Computed values

Zn,O-codoped wurtzite Al0.67Sc0.33N with 4.17% of the cation sites occupied by Zn and 4.17% of the anion sites by O, zero stress, one Al30Sc16Zn2N46O2 SQS supercell, best unconstrained minimum-energy path found for switching 48 f.u. by DFT (LDA) (remark: not checked against measurements) => switching barrier 63.4 meV per formula unit
the reaction Ni(CH2CHCH2)(Cp)* → Ni(Cp)* + CH2CHCH2* on Ni-terminated δ-Ni2Si(100) (axes b < a < c) precovered with 13.4 Si per nm², 1.05 nm² cell by harmonic transition-state theory on r2SCAN+rVV10//rev-vdW-DF2 (remark: the same calculation in rev-vdW-DF2 missed its lab check on clean surfaces' barriers; the surface itself rearranges; may be too fast, as any rise to the separated fragments isn't counted) => log10 of the forward rate constant in s⁻¹ (200 °C) 13.0, log10 of the forward rate constant in s⁻¹ (300 °C) 13.1, log10 of the forward rate constant in s⁻¹ (400 °C) 13.1, log10 of the reaction probability per collision from the gas (300 °C) 0.0
amorphous In-Ga-Zn-O (In:Ga:Zn = 2:3:1), O atom (of a hydroxyl; neighbours Ga at 1.89 Å (which has 5 O), In at 2.10 Å (6 O), Zn at 2.27 Å (5 O); H at 0.990 Å; 0.99 Å from the defect) at interstitial H (charge +1; as a hydroxyl; nearest metals Ga at 2.4 Å, Ga at 2.5 Å, Ga at 2.6 Å, In at 2.8 Å and Zn at 2.8 Å), smeared by 1 eV, energy axis anchored to the peak position measured for ZnO by r2SCAN with half a core hole (remark: such values missed their lab check; a learned potential made the glass) => onset of the O K-edge absorption (where the cross-section reaches 0.25 Mb) 533.86 eV, centroid of the O K-edge absorption (over 528 to 548 eV) 540.73 eV, peak energy of the O K-edge absorption (1st of 3 peaks) 536.1 eV, peak energy of the O K-edge absorption (2nd of 3 peaks) 540.2 eV, peak energy of the O K-edge absorption (3rd of 3 peaks) 546.3 eV
Re diffusion along the [1-210] symmetric tilt boundary with a (10-12) boundary plane in hcp Ru by RPBE (remark: the same calculation in r2SCAN missed its lab check) => migration barrier of the pair of substitutional Re and a vacancy on Ru sites (along [1-210]) 2.10 eV, migration barrier of the pair of substitutional Re and a vacancy on Ru sites (along [10-1-1]) 2.52 eV